Computed values

- Ti-site Ag in amorphous TiB₂, site-averaged: RPBE on r2SCAN geometries (remark: not checked against measurements; a learned potential made the glass; sites were chosen for an easy hop of the host's atom) Em into a neighbouring V_Ti 0.72 eV
- Ti-site P in amorphous TiSi, site-averaged: RPBE on r2SCAN geometries (remark: not checked against measurements; a learned potential made the glass; other atoms move most in some hops; some hops don't start from their lowest state; sites were chosen for an easy hop of the host's atom) Em into a neighbouring V_Ti 0.34 eV